Calculated properties

At the r2SCAN level, WSi₂ (C11b) (211) twin boundary with Al on W sites (solute on the W site 1.6 Å away from the interface plane, boundary area of 0.85 nm² per solute atom) (remark: not checked against measurements) shows an E_seg vs. substitutional solute in bulk WSi₂ (E_seg < 0: segregation favored) of -1.54 eV.